Compound & Space group & Method & Result \\
\hline
rhombohedral intermetallic Ta7Cr & R-3m & DFT-r2SCAN & shortest Cr–Cr distance 2.78 Å; first-neighbor distance r(Ta–Cr) 2.80 Å; shortest Ta–Ta distance 2.80 Å \\
tetragonal copper magnesium titanium sulfide (Cu2MgTiS4) & I-42m & DFT-r2SCAN & first-order pressure coefficient of the electronic gap 8.5 meV/GPa; theoretical derivative of the band gap with respect to ln V -0.66 eV; theoretical volume deformation potential of the minimum direct band gap -0.66 eV; bulk modulus 77.5 GPa \\
monoclinic C12H19N3O5 & C2 & r2SCAN+rVV10 & first-neighbor distance r(H–O) 0.98 Å; first-neighbor distance r(H–N) 1.01 Å; first-neighbor distance r(C–H) 1.08 Å; first-neighbor distance r(C–O) 1.24 Å; first-neighbor distance r(C–N) 1.33 Å; shortest C–C distance 1.36 Å \\
BaSn(PO4)2 & P-3 & DFT-r2SCAN & Ba-site Vzz 8.65 ×10²¹ V/m²; ηQ(Ba) 0.00; modulus of the barium nuclear quadrupole coupling e²Qq/h 49.4 MHz; max. NQR freq. (Ba) 24.7 MHz; Sn-site Vzz -3.32 ×10²¹ V/m²; ηQ(Sn) 0.00 \\
triclinic ordered Ge0.1875Si0.8125 & P1 & DFT-r2SCAN & elastic stiffness C44 66.5 GPa; elastic stiffness C55 61.6 GPa; elastic stiffness C66 69.3 GPa; elastic stiffness C14 -2.8 GPa; elastic stiffness C15 -12.7 GPa; elastic stiffness C16 -4.1 GPa \\
HfSnTe4 & Cmc21 & r2SCAN+rVV10 & compression modulus 26 GPa \\
monoclinic potassium lithium zirconium sulfide (KLiZrS3) & P21/m & DFT-HSE06 & theoretical bandgap energy 2.40 eV \\
monoclinic ordered CuInTe1.5S0.5 & C2 & r2SCAN+rVV10 & elastic stiffness C44 31.4 GPa; elastic stiffness C55 20.7 GPa; elastic stiffness C66 32.3 GPa; elastic stiffness C15 -8.9 GPa; elastic stiffness C25 -0.2 GPa; elastic stiffness C35 8.2 GPa \\